Simulation summary

Formula & Space group & System & Method & Remark & Result & measured \\
\hline
LaScAl₂O₆ & R32 & - & DFT (PBE) & - & hole mass (harmonic mean over directions) 1.008 m_e & - \\
BiSbI₆ & R3 & - & PBE+D3(BJ) & doubtful & hole mass (harmonic mean over directions) 1.598 m_e & - \\
SnSi₁₁ & C2 & in the unit cell of GeSi₁₁ & DFT (LDA) & doubtful: the gap is so narrow that the bands may be inverted & hole mass (harmonic mean over directions) 0.222 m_e & - \\
copper(I) iodide & P3m1 & -2% (0001) biaxial strain & PBE+D3(BJ) & - & hole mass (harmonic mean over directions) 0.610 m_e; energy relative to the unstrained cell 5.641 meV/atom; mean in-plane stress, positive in tension -1.786 GPa & unstrained CuI (F-43m): hole mass 1.4 m_e (from emission band temperature shift, exciton-electron collision emission) \\
KInBr₂ & P-3m1 & - & DFT (PBEsol) & doubtful & hole mass (harmonic mean over directions) 1.403 m_e & - \\
cubic perovskite strontium titanate & - & at p = 7.5 GPa & WC & doubtful & hole mass (harmonic mean over directions) 1.149 m_e & - \\
Zn2SiO4 & I-42d & - & DFT (PBE) & doubtful & hole mass (harmonic mean over directions) 2.981 m_e & - \\
NbVO5 & Cm & -1.6% biaxial strain in the (001) plane & DFT (PBEsol) & doubtful & hole mass (harmonic mean over directions) 2.403 m_e & - \\
NaGe₃P₃ & Pmc2₁ & -3% biaxial strain parallel to (001), zero out-of-plane strain & PBE+D3 & doubtful & hole mass (harmonic mean over directions) 0.596 m_e & - \\
Bi₂Te₂Se & - & freestanding sheet, +1.6% equibiaxial in-plane strain & DFT (PBEsol) & - & hole mass (harmonic mean over directions) 0.574 m_e; energy relative to the unstrained cell 3.698 meV/atom; mean in-plane stress, positive in tension 1.170 N/m & - \\
double perovskite barium indium tantalate & - & - & DFT (PBEsol) & doubtful & hole mass (harmonic mean over directions) 1.333 m_e & - \\
MgZn₂O₃ & P3m1 & - & GLLB-SC & - & hole mass (harmonic mean over directions) 1.096 m_e & - \\
MgAlSe2I & P2/m & - & TPSS & doubtful & hole mass (harmonic mean over directions) 0.770 m_e & - \\
Sc₄InN₅ & C2/m & +1% (001) biaxial strain & DFT (PBEsol) & - & hole mass (harmonic mean over directions) 0.561 m_e; energy relative to the unstrained cell 2.857 meV/atom; mean in-plane stress, positive in tension 4.106 GPa & - \\
calcium titanate & Amm2 & - & WC & - & hole mass (harmonic mean over directions) 1.316 m_e & - \\
scandium niobate & P-4m2 & - & DFT (PBEsol) & - & hole mass (harmonic mean over directions) 1.259 m_e & - \\
matlockite-type BaFCl & P4/nmm & at 2 GPa & rSCAN & - & hole mass (harmonic mean over directions) 1.496 m_e & - \\
InGa₃Al₂P₆ & Cm & - & WC & - & hole mass (harmonic mean over directions) 0.310 m_e & - \\
Mg₂HgSeTe₂ & I-4m2 & - & DFT (PBEsol) & - & hole mass (harmonic mean over directions) 0.227 m_e; shear modulus (Hill average) 13.28 GPa; Young's modulus (Hill average) 35.96 GPa; elastic constant C11 65.58 GPa; elastic constant C12 27.51 GPa & - \\
CdSnS₂ & R3m & +0.75% uniaxial strain parallel to [1-100] & PBE+D3(BJ) & - & hole mass (harmonic mean over directions) 0.438 m_e; energy relative to the unstrained cell 0.121 meV/atom; uniaxial stress, positive in tension 0.238 GPa & - \\
α-magnesium sulfate & - & -1% (001) biaxial strain & rev-vdW-DF2 & doubtful & hole mass (harmonic mean over directions) 1.980 m_e & - \\
MgZnTi₂O₆ & R3 & +0.5% (0001) biaxial strain & DFT (PBE) & doubtful & hole mass (harmonic mean over directions) 1.992 m_e & - \\
NaLaHfPbO6 & F-43m & - & LAK & doubtful & hole mass (harmonic mean over directions) 1.498 m_e & - \\
GeSiO₄ & C2 & at p = 3 GPa & DFT (LDA) & doubtful & hole mass (harmonic mean over directions) 3.198 m_e & - \\